Simulation summary

* La2MoO5 (P4/m, tetragonal): r2SCAN+U distance between the nearest molybdenum and oxygen atoms 1.87 angstrom, distance between the nearest lanthanum and oxygen atoms 2.37 angstrom